Computed values

r2SCAN predicts that trigonal Cd2PbS2Se (P3m1, no. 156) (remark: doubtful: it includes the strain energy of another functional's geometry) has an E_f of -0.64 eV per atom.